Crystal; Theory; Remark; Excess energy of Co on a substitutional site over the most favorable Co configuration there [eV]; Energy of the Co_Ru–V_Ru pair relative to the most stable Co state there [eV]; ΔE of the Co interstitial or interstitialcy vs. the most stable Co configuration there [eV]
Co diffusion along the (10-12)[1-210] symmetric tilt grain boundary in hcp Ru; RPBE; the same calculation in r2SCAN missed its lab check; 0.00; 1.42; 2.93